Computed values

Within r2SCAN, LaAu₂Zn intermetallic (Pnma, No. 62) is found to have a states at Fermi level with spin-orbit coupling of 0.41 per eV per atom.